DFT results

Task: estimate the PBEsol + Boltzmann transport with a constant relaxation time result for MoNTa (#129) (r2SCAN structure) (remark: the same calculation in r2SCAN missed its lab check on Hall coefficients for a constant mean free path; the lattice has imaginary phonons at 295 K in one or more functionals; so anisotropic that a polycrystal's value can lie far from the mean).
Answer: ordinary RH (B ∥ a, B → 0, 295 K) -1.01 ×10⁻¹⁰ m³/C, ordinary Hall coefficient R0 in the low-field limit (T = 295 K, H ∥ c, negative for electrons) -1.21 ×10⁻¹⁰ m³/C and ordinary RH at 295 K (low-field limit, directional average, negative if electron-like) -1.08 ×10⁻¹⁰ m³/C

Q: What does RPBE + Boltzmann transport with electron-phonon scattering give for zirconium monotelluride (#187) (remark: the same calculation in r2SCAN missed its lab check on Hall coefficients for a constant mean free path; may not be converged)?
A: The ordinary RH (B ∥ a, B → 0, 295 K) is 635 ×10⁻¹⁰ m³/C, the ordinary Hall coefficient R0 in the low-field limit (T = 295 K, H ∥ c, negative for electrons) is 134 ×10⁻¹⁰ m³/C, the ordinary RH at 295 K (low-field limit, directional average, negative if electron-like) is 468 ×10⁻¹⁰ m³/C and the μ_Hall (295 K, e-ph scattering only, from direction-averaged quantities) is 1000 cm²/(V s).

Q: What does r²SCAN + Boltzmann transport with a constant mean free path give for GeSbTi (#129) (r2SCAN structure) (remark: this method missed its lab check; a component's sign depends on the scattering that is assumed; so anisotropic that a polycrystal's value can lie far from the mean)?
A: The ordinary RH (B ∥ a, B → 0, 295 K) is 3.08 ×10⁻¹⁰ m³/C, the ordinary Hall coefficient R0 in the low-field limit (T = 295 K, H ∥ c, negative for electrons) is 3.50 ×10⁻¹⁰ m³/C and the ordinary RH at 295 K (low-field limit, directional average, negative if electron-like) is 3.22 ×10⁻¹⁰ m³/C.

Q: What does r²SCAN+SOC + Boltzmann transport with a constant relaxation time give for CoLaSi3 (#107) (r2SCAN structure) (remark: the same calculation in r2SCAN missed its lab check on Hall coefficients for a constant mean free path)?
A: The ordinary RH (B ∥ a, B → 0, 295 K) is 0.877 ×10⁻¹⁰ m³/C, the ordinary Hall coefficient R0 in the low-field limit (T = 295 K, H ∥ c, negative for electrons) is 0.427 ×10⁻¹⁰ m³/C and the ordinary RH at 295 K (low-field limit, directional average, negative if electron-like) is 0.727 ×10⁻¹⁰ m³/C.

Task: estimate the LAK + Boltzmann transport with a constant relaxation time result for tr6-calcium disilicide (r2SCAN structure) (remark: the same calculation in r2SCAN missed its lab check on Hall coefficients for a constant mean free path; so anisotropic that a polycrystal's value can lie far from the mean).
Answer: ordinary RH (B ∥ a, B → 0, 295 K) 16.3 ×10⁻¹⁰ m³/C, ordinary Hall coefficient R0 in the low-field limit (T = 295 K, H ∥ c, negative for electrons) -10.9 ×10⁻¹⁰ m³/C and ordinary RH at 295 K (low-field limit, directional average, negative if electron-like) 7.25 ×10⁻¹⁰ m³/C

Q: What does r²SCAN+SOC + Boltzmann transport with a constant relaxation time give for L11 PtCu (R-3m) (r2SCAN structure) (remark: the same calculation in r2SCAN missed its lab check on Hall coefficients for a constant mean free path; the mean Hall coefficient's sign depends on the scattering that is assumed; so anisotropic that a polycrystal's value can lie far from the mean)?
A: The ordinary RH (B ∥ a, B → 0, 295 K) is -0.227 ×10⁻¹⁰ m³/C, the ordinary Hall coefficient R0 in the low-field limit (T = 295 K, H ∥ c, negative for electrons) is 1.06 ×10⁻¹⁰ m³/C and the ordinary RH at 295 K (low-field limit, directional average, negative if electron-like) is 0.201 ×10⁻¹⁰ m³/C.

Q: What does PBEsol + Boltzmann transport with electron-phonon scattering give for rock-salt zirconium monocarbide (#225) (remark: the same calculation in r2SCAN missed its lab check on Hall coefficients for a constant mean free path)?
A: The ordinary Hall coefficient for ωcτ ≪ 1 at 295 K (RH < 0 for electrons) is 4.47 ×10⁻¹⁰ m³/C and the Hall mobility limited by electron-phonon scattering at T = 295 K is 28 cm²/(V s).

Q: What does HSE06 + Boltzmann transport with a constant mean free path give for Au2Ga (#36) (r2SCAN structure, axes a < c < b) (remark: the same calculation in r2SCAN missed its lab check)?
A: The ordinary RH (B ∥ a, B → 0, 295 K) is -4.44 ×10⁻¹⁰ m³/C, the ordinary Hall coefficient R0 at 295 K in a weak field parallel to b (negative for electron-like carriers) is 5.59 ×10⁻¹⁰ m³/C, the ordinary Hall coefficient R0 in the low-field limit (T = 295 K, H ∥ c, negative for electrons) is 8.15 ×10⁻¹⁰ m³/C and the ordinary RH at 295 K (low-field limit, directional average, negative if electron-like) is 3.10 ×10⁻¹⁰ m³/C.